compound & space group & theory & remark & result \\
\hline
cesium potassium oxide CsKO & F$\bar{4}$3m, no. 216 & DFT-PBE & - & energy of formation -0.9 eV per atom \\
hcp Hf & P6$_3$/mmc, no. 194 & DFT (r2SCAN) & without LO-TO splitting & top optical phonon 90 cm⁻¹ \\